Computed values

gaseous BHF, name: fluorohydridoboron by G0W0@ωB97X-D3(BJ)//ωB97X-D3(BJ) (remark: not checked against measurements) -> binding energy of occupied level 1, counted from the highest, with levels of like energy grouped 9.3 eV, binding energy of occupied level 2, counted from the highest, with levels of like energy grouped 15.0 eV, binding energy of occupied level 3, counted from the highest, with levels of like energy grouped 15.9 eV, binding energy of occupied level 4, counted from the highest, with levels of like energy grouped 17.3 eV, binding energy of occupied level 5, counted from the highest, with levels of like energy grouped 17.3 eV, binding energy of occupied level 6, counted from the highest, with levels of like energy grouped 17.9 eV